{"compound": "Zn4SeS3", "space_group": "P-43m, #215", "method": "Stillinger-Weber (force field)", "bulk modulus B [GPa]": 80}
{"compound": "Fe2Co5", "space_group": "C2/m, #12", "method": "PET-OMat-S (machine-learned potential)", "bulk modulus B [GPa]": 175}